Calculated properties

Li2MgGeSe3S in P1 / DFT-PBEsol / mean electronic relative permittivity: 5.259 / long-wavelength refractive index (mean over directions): 2.293
InNa2SbI6 in R3, No. 146 / hybrid DFT (HSE06) / computed smallest direct gap: 1.882 eV